According to r2SCAN+rVV10, the ligand transfer F* + SiHCl(CH3)2 → Cl* + SiHF(CH3)2, which hands Cl to a top Ga atom (originally bonded to 3 N and 3 F) on F-covered GaN(0001) having three F atoms for each four uppermost Ga (surface unit cell of 1.40 nm²) (remark: other bonds change too; the polar slab has an unscreened field) has a r(Cl–Ga) for the newly formed bond, product of 2.38 Å.